DFT results

DFT-LDA predicts that L10 titanium aluminide (uniaxially strained by -3% along [001]) has a lowest optical-branch frequency at the BZ center (negative for an imaginary mode) of 287.7 cm^-1.
When unstrained GaN (2H, P63mc) is measured, the band gap is 3.39 eV (300 K). r²SCAN gives rock-salt GaN in Fm-3m (+4.5% biaxial strain in the (110) plane) a calculated energy gap of 0.3 eV.
r²SCAN predicts that V2Ga in I4/mmm has a density ρ of 6.922 g/cm3, a mean nearest-neighbor separation of 2.569 angstrom, a cell parameter a of 3.126 angstrom, a lattice parameter c of 8.427 angstrom and a mean distance between the gallium site and the 14 closest atoms of 2.808 angstrom.
DFT-LDA predicts that orthorhombic GaInTe₅ in Cmc2₁ has an electron band mass of 0.19 mₑ.
HISS+SOC gives orthorhombic NbTaC in Fmmm a lowest optical-branch frequency at the BZ center (negative for an imaginary mode) of -101.1 cm^-1.
PBEsol+DMFT predicts that orthorhombic Pt₂PdBaO₆ in Cmmm has a largest long-lived d-shell local moment in the paramagnetic state of 0.000 μ_B and a largest instantaneous d-electron local moment of 0.851 μ_B.
MACE-MPA-0 (machine-learned potential) gives tetragonal ZnSc₂GeN₄ in I-4 (ε_biax = +1.6% in the (110) plane) a ΔE vs. the undeformed cell of 4.060 meV atom⁻¹ and an average in-plane stress (tensile positive) of 3.138 GPa.
GGA-PBEsol predicts that FeCo2Ga in Fm-3m (+2.4% biaxial strain in the (001) plane, other dimensions held) has a DOS within ~0.2 eV of E_F of 0.307 states/eV per atom, a mean Fermi speed of 5.654 10⁵ m/s, a spin polarization around the Fermi energy of 47.08 %, a largest on-site spin moment of 2.805 μ_B, a ΔE vs. the undeformed cell of 17.68 meV atom⁻¹ and an average in-plane stress (tensile positive) of 9.927 GPa.